Simulation summary

formula, symmetry, functional, result
monoclinic C2H9BKN, #14, r2SCAN+rVV10, second-order elastic constant C11 22.0 GPa; second-order elastic constant C12 3.8 GPa; second-order elastic constant C13 6.0 GPa; second-order elastic constant C22 18.2 GPa; second-order elastic constant C23 13.0 GPa; second-order elastic constant C33 18.9 GPa
rhombohedral lanthana (La2O3), #167, r2SCAN, second-order elastic constant C11 212 GPa; second-order elastic constant C12 121 GPa; second-order elastic constant C13 69.9 GPa; second-order elastic constant C33 105 GPa; second-order elastic constant C44 39.4 GPa; second-order elastic constant C14 3.8 GPa